First-principles data

MgTiV2O8 [#12], (001) facet; r2SCAN; surface energy 0.78 J/m²
ZnGa2GeAsP3 [#36]; r2SCAN; density 4.47 g/cm³; energy above competing phases 9 meV/atom; cohesive energy 3.39 eV/atom